[HISS] amorphous indium gallium zinc oxide (In:Ga:Zn = 5:1:6 in atomic ratio) with interstitial oxygen, at a site where it rests at charge 0 as a peroxide ion, with O bonded to In at 2.17 Å, Zn at 2.21 Å, In at 2.55 Å, and O bonded to In at 2.13 Å, In at 2.38 Å, In at 2.41 Å (remark: a learned potential made the glass; not checked against measurements, and a related check on crystals missed; a single hole may be bound too weakly; one site in one model): U_eff = -1.12 eV
[DFT-HSE06] an interstitial O2 molecule in amorphous In-Zn oxide (In:Zn = 2:1), at a site beside a void where it rests at charge 0 as a triplet O2 molecule, with O bonded to no metal, and O bonded to no metal (remark: a learned potential made the glass; not checked against measurements, and a related check on crystals missed; one site in one model): U_eff = 0.23 eV
[DD-PBE0] N on O's site in amorphous In-Ga-Zn oxide (In:Ga:Zn = 3:1:1), at an O site originally bonded to Zn at 1.91 Å, In at 2.02 Å, In at 2.03 Å (remark: a learned potential made the glass; not checked against measurements, and a related check on crystals missed; a single hole may be bound too weakly; one site in one model): U_eff = -0.15 eV
[DFT-HSE06] O2 molecule at an interstitial site in amorphous InGaZnO with an In:Ga:Zn ratio of 2:3:1, at a site beside a void where it rests at charge 0 as a triplet O2 molecule, with O bonded to In at 2.56 Å, and O bonded to no metal (remark: a learned potential made the glass; not checked against measurements, and a related check on crystals missed; one site in one model): U_eff = -0.21 eV
[HISS] O_i point defect near the SiO2-on-Si3N4 interface, 0.5 Å into the amorphous Si3N4 from interface 1, bonded to 2 Si at charge +1, bonded to 2 Si at charge -2 (remark: one site in one model; the defect moves or rebonds away from this site; its depth differs with its charge; the same calculation in HSE06 missed its lab check): effective correlation energy U_eff at charge state 0 = 1.43 eV, effective correlation energy U_eff at charge state -1 = 0.36 eV
[TASK] an N vacancy near the interface of amorphous Al2O3 on amorphous Si3N4, 0.2 Å into the amorphous Si3N4 from interface 2, at a site bonded to 2 Al + 2 Si (remark: one site in one model; the defect moves or rebonds away from this site; includes a wider rearrangement of the stack; the same calculation in HSE06 missed its lab check): effective correlation energy U_eff at charge state +1 = 0.92 eV
[TASK] V_O near the a-Al2O3/a-InGaZn4O7 interface, 0.2 Å into the amorphous Al2O3 from interface 1, at a site bonded to 1 Al + 1 Ga + 2 Zn (remark: one site in one model; a nearby site is lower; a lower state of another sort isn't counted; not converged with the cell's size; a lower structure may be missing; the same calculation in HSE06 missed its lab check): effective correlation energy U_eff at charge state +1 = -1.10 eV
[DFT-HSE06] interstitial H near the interface of Al2O3 on GaN(0001), 0.6 Å into the amorphous Al2O3 from interface 1, the Ga face, (0001), of GaN against Al2O3, bonded to 1 O at charge +1, bonded to 1 Al at charge -1 (remark: one site in one model; its depth differs with its charge; this method missed its lab check): effective correlation energy U_eff at charge state 0 = -3.80 eV